Computed values

At the HSE06 level, interstitial Rh in diamond cubic Si (Fd-3m) (charge 0, spin 1/2, about C2v symmetry, nucleus: Si with 4 Si at 2.36 Å, 6.05 Å from the atom with the most spin, mean of 4 alike) (remark: sensitive to the k-mesh) shows a net spin within the atom's Voronoi cell of 0.005 electrons and a p contribution to the site's PAW-sphere spin magnetisation of 0.002 electrons. According to DD-PBE0 on HSE06 geometries, B on the Si site (B_Si) in zircon-type HfSiO4 (charge +1, spin 1, about C2v symmetry, nucleus: Hf with 8 O at 2.07 to 2.46 Å, 2.46 Å from the atom with the most spin) (remark: a lower, rearranged state exists) has a net spin within the atom's Voronoi cell of -0.014 electrons. According to PBEsol on HSE06 geometries, the Mg–N complex (Mg_Hf–N_O) in m-HfO2 (charge +2, spin 1/2, on the O site with 3 Hf at a mean 2.08 Å, about C1 symmetry, nucleus: Hf with 7 O at 2.03 to 2.44 Å, 3.51 Å from the atom with the most spin) has a net spin within the atom's Voronoi cell of 0.004 electrons. At the DD-PBE0 on HSE06 geometries level, the P–vacancy complex (P_Si–Va_Si) in 4H-SiC (4H polytype, charge -2, spin 1/2, on the hexagonal site of Si and the quasi-cubic site of Si, about C1 symmetry, nucleus: P with 4 C at 1.70 to 1.85 Å, part of the defect, 3.73 Å from the atom with the most spin) shows a net spin within the atom's Voronoi cell of 0.000 electrons. At the DD-PBE0 on HSE06 geometries level, B on Si's site next to a vacancy of N in Si2N2O (Cmc21) (charge -1, spin 1/2, about C1 symmetry, nucleus: Si with 1 O at 1.62 Å and 3 N at 1.73 to 1.74 Å, 2.91 Å from the atom with the most spin) (remark: this charge is never the stable one) shows a net spin within the atom's Voronoi cell of 0.008 electrons. At the r²SCAN on HSE06 geometries level, a Si interstitial (Si_i) in zinc-blende Si0.5Ge0.5 (an ordered alloy, charge +1, spin 1/2, about C1 symmetry, nucleus: Si with 3 Ge at 2.35 to 2.49 Å and 1 Si at 2.41 Å, with the most spin) (remark: this charge is never the stable one; sensitive to the k-mesh) shows a net spin within the atom's Voronoi cell of 0.355 electrons. According to r²SCAN on HSE06 geometries, Fe on the Sn site (Fe_Sn) in tetragonal rutile SnO2 (charge +1, spin 3/2, about D2h symmetry, nucleus: Fe with 6 O at 1.90 to 1.93 Å, part of the defect and with the most spin) (remark: the ground state is unsure) has a net spin within the atom's Voronoi cell of 2.719 electrons. At the PBEsol on HSE06 geometries level, the As–Mg complex (As_Si–Mg_Si) in α-quartz SiO2 (#154) (charge 0, spin 1/2, about C1 symmetry, nucleus: Si with 4 O at 1.61 Å, 1.61 Å from the atom with the most spin) (remark: HSE06, which gave the structure, may spread the hole too far) shows a net spin within the atom's Voronoi cell of 0.002 electrons. According to DD-PBE0 on HSE06 geometries, the C interstitial (C_i) in β-Si3N4 (charge -1, spin 1/2, about Cs symmetry, nucleus: Si with 4 N at 1.73 to 1.74 Å, 4.8 Å from the atom with the most spin, mean of 2 alike) has a net spin within the atom's Voronoi cell of 0.001 electrons. According to DD-PBE0 on HSE06 geometries, a vacancy of In next to a vacancy of P in zinc-blende InP (F-43m) (charge +1, spin 1/2, about Cs symmetry, nucleus: P with 3 In at 2.51 to 2.53 Å, 3.98 Å from the atom with the most spin, mean of 2 alike) has a net spin within the atom's Voronoi cell of 0.032 electrons. At the r²SCAN on HSE06 geometries level, the F–H complex (F_O–H_i) in ordered Hf0.5Zr0.5O2 (#7) (polar orthorhombic phase, Hf and Zr in alternate (001) planes, charge +1, spin 1/2, on the O site with 1 Hf and 2 Zr at a mean 2.11 Å, about C1 symmetry, nucleus: Hf with 7 O at 2.04 to 2.27 Å, 3.22 Å from the atom with the most spin) (remark: this charge is never the stable one) shows a net spin within the atom's Voronoi cell of 0.095 electrons. At the HSE06 level, N on Ge's site in diamond-cubic Ge (Fd-3m) (at the measured lattice, charge 0, spin 1/2, about C3v symmetry, nucleus: Ge with 4 Ge at 2.45 to 2.48 Å, 4.21 Å from the atom with the most spin, mean of 6 alike) (remark: probably depends on the cell's size; sensitive to the k-mesh) shows a net spin within the atom's Voronoi cell of 0.015 electrons, a s-projected spin magnetization within the atom's PAW sphere of 0.004 electrons and a p contribution to the site's PAW-sphere spin magnetisation of 0.005 electrons. At the PBEsol on HSE06 geometries level, a vacant Al site (Va_Al) in theta-Al2O3 (charge -2, spin 1/2, on the Al site with 4 O at a mean 1.77 Å, about Cs symmetry, nucleus: Al with 4 O at 1.75 to 1.77 Å, 4.31 Å from the atom with the most spin, mean of 2 alike) shows a net spin within the atom's Voronoi cell of 0.001 electrons. At the r²SCAN on HSE06 geometries level, a C interstitial (C_i) in cubic diamond (C) (charge -1, spin 1/2, about C2v symmetry, nucleus: C with 4 C at 1.50 to 1.55 Å, 3.53 Å from the atom with the most spin, mean of 4 alike) shows a net spin within the atom's Voronoi cell of 0.010 electrons. According to r²SCAN on HSE06 geometries, the Si–Zn complex (Si_Ga–Zn_Ga) in InGaZnO4 (#10) (Ga and Zn ordered in rows, charge +1, spin 1/2, about C1 symmetry, nucleus: Si with 4 O at 1.64 to 1.68 Å, part of the defect, 5.18 Å from the atom with the most spin) has a net spin within the atom's Voronoi cell of 0.000 electrons.